Calculated properties

formula & space group & system & method & remark & result & measured \\
\hline
Li2 Mg1 Sb2 Zn1 & P$\bar{4}$m2, #115 & - & PBEsol & doubtful & ε$_∞$ (isotropic average) 12.39; average κ$_L$ at 300 K 4.042 W/m-K; 300 K lattice thermal conductivity (LTC) transverse to the c axis 4.114 W/m-K; κ$_L$ along the c axis at 300 K 3.898 W/m-K; directionally averaged lattice thermal conductivity at 300 K without isotope scattering 4.130 W/m-K; n$_∞$ (orientational average) 3.520 & - \\
Mg1 S1 Se1 Zn1 & Pmm2, #25 & +2% (001) biaxial strain & r2SCAN & - & mean atomic volume 23 Å³ per atom & - \\
Ba2 La4 O7 S1 & R3m, #160 & +3% (0001) biaxial strain & HSE06 & - & mean atomic volume 22 Å³ per atom & - \\
Ba2 F2 Se1 & I4/mmm, #139 & - & PET-MAD-S 1.6+D3(BJ) (machine-learned potential) & - & ΔE$_f$ -3.5 eV atom⁻¹ & - \\
Ag1 Au2 Ca1 Zn2 & P$\bar{3}$m1, #164 & - & HSE06 & - & electronic density of states near the Fermi level (within about 0.2 eV) 0.303 states/eV per atom & - \\
CaMnTe2O8 & C2/m & - & HSE06 & doubtful: the cells may differ in a second way, such as a distortion that only some of them made, so their differences needn't come from the stated change & computed bandgap 1.2 eV & - \\
AlB2N3 & P3m1 & +2% biaxial strain in the (11-20) plane & PBEsol & - & computed direct band gap 3.734 eV & - \\
HfMn3P2 & I4mm & on the lattice of HfTi3P2 & PBEsol+SOC & - & total magnetic moment per atom 1.3 Bohr magnetons per atom & - \\
Al1 Mg2 Pd2 & C2/m, #12 & - & optB86b-vdW & - & computed bandgap 0.0 eV & - \\
BeCd2Se3 & P3m1 & - & r2SCAN & without LO-TO splitting & highest-frequency Γ mode without LO–TO splitting 547 1/cm & - \\
Ir1 Pt3 Si2 & P$\bar{4}$m2, #115 & - & OFR2 & - & ΔE$_f$ -0.7 eV atom⁻¹ & - \\
Al1 Cu1 Ni1 Ti1 & P$\bar{6}$m2, #187 & - & optB88-vdW & - & electronic density of states near the Fermi level (within about 0.2 eV) 0.690 states/eV per atom & - \\
Ba1 O3 Zr1 & I4/mcm, #140 & -1.5% (001) biaxial strain & DSH & - & computed bandgap 6.1 eV & unstrained Ba1 O3 Zr1 (cubic perovskite, Pm-3m): band gap = 5.3 eV \\
Ga2SSeTe & Cm & - & mTASK & - & average electron effective mass 0.40 m_e & - \\
Lu4 O4 Se3 & Amm2, #38 & - & PBEsol0 & doubtful: the k-mesh, or the interpolation on it, may be too coarse & computed bandgap 2.6 eV & - \\
SrAgSi3 & I4mm & +1.2% biaxial strain in the (110) plane & r2SCAN & - & min. optical phonon freq. at Γ (imag. as negative) 94.55 1/cm & - \\
B1 Ga2 La1 Ru2 & P4/mmm, #123 & - & PBEsol & - & electronic density of states near the Fermi level (within about 0.2 eV) 0.278 states/eV per atom; shear modulus (VRH average) 103.4 GPa; VRH Young's modulus 252.7 GPa; C$_{11}$ 359.7 GPa; C$_{12}$ 89.69 GPa; C$_{13}$ 59.56 GPa & - \\
Al3 Ca4 Co1 O10 & C2, #5 & - & PBEsol & - & total magnetic moment per atom 0.1 Bohr magnetons per atom & - \\
Br5 Cs1 Mg1 Rb2 & Immm, #71 & +0.75% (100) biaxial strain & PBEsol+D3(BJ) & - & computed direct band gap 3.734 eV & - \\
zinc-blende CdTe & F$\bar{4}$3m, #216 & - & r2SCAN & - & unit cell dimension a 6.558 angstrom; mass density 5.653 g/cc; average nearest-neighbor distance ⟨d$_{NN}$⟩ 2.840 angstrom; average distance between Te and its 4 nearest neighbours 2.840 angstrom & a = 6.482 Å (zincblende, 298 K), density = 5.85 g/cm³ (300 K) \\
In1 Nb1 Ni2 & P4/mmm, #123 & - & LDA (VWN) & - & electronic density of states near the Fermi level (within about 0.2 eV) 0.796 states/eV per atom; ⟨v$_F$⟩ 2.925 10⁵ m/s & - \\
Al2 Ni1 Rh1 & P4/mmm, #123 & - & PET-OMat-S (machine-learned potential) & - & min. optical phonon freq. at Γ (imag. as negative) 123.7 1/cm & - \\
Sr2Ga3Al4Si & P-4m2 & - & MACE-MPA-0 (machine-learned potential) & - & mean atomic volume 21 Å³ per atom & - \\
Ag1 Nb1 Ni1 Ta1 & P4mm, #99 & - & HISS+SOC & - & electronic density of states near the Fermi level (within about 0.2 eV) 0.481 states/eV per atom; ⟨v$_F$⟩ 3.544 10⁵ m/s & - \\